DFT results

Compound & System & Functional & Remark & Estimated outward kinetic energy of the ejected InF₃ after a recoil of 9.486 eV [eV] \\
\hline
amorphous InGaZnO₄ slab, bare before O was replaced by 2 F at 7.7 per nm² & recoil ejection of InF from the surface, kick along the outward normal to the group InF as a whole with ligands that it shared with its neighbours, which has 2 In-O, 3 In-F and 1 F-Zn bonds to the surface and whose In lies 1.78 Å below the highest atom, 1.16 nm² cell at 0 K & r2SCAN molecular dynamics & not checked against measurements; may be off, as the trajectory didn't conserve energy well; a learned potential made the glass & 0.18 \\